Crystal  Space group  Functional  Result
rhombohedral CuPt2Li6  R-3m, #166  r²SCAN  net magnetic moment μ 0.00 μB/atom
cubic AlTi3O  Pm-3m, #221  r²SCAN  formation energy from the elements -1.30 eV atom⁻¹
tetragonal ordered Mg0.75Zn0.25Te  I-42m, #121  HSE  calculated bandgap energy 2.92 eV
rhombohedral ZrHf2N  R-3m, #166  r²SCAN  net magnetic moment μ 0.00 μB/atom